Q: What does HSE06+D3(BJ) give for ZnCu₃O₄ [Pm3̄m] (remark: doubtful: the cell and its end members may not have kept one structure)?
A: The energy of mixing from ZnO and CuO in the Fm-3m structure is -2.569 meV/atom.